PBEsol on r2SCAN geometries run on one Au atom dissolved in the fluorosilicate dielectric (SiOF) with 7% F, charge 0, mean over cells' lowest sites (remark: not checked against measurements; the glass is a bond-switching model) finished: E_sol (ref. bulk Au) = 3.51 eV, insertion energy relative to an isolated Au atom = -0.22 eV
RPBE on r2SCAN geometries run on Ta4N3 in I4/mmm, Rh on Ta's site, vacancy-ordered rock-salt structure, the lowest of the inequivalent sites (remark: not checked against measurements) finished: dissolution energy of Rh with elemental bulk Rh and Ta as reference states = 1.57 eV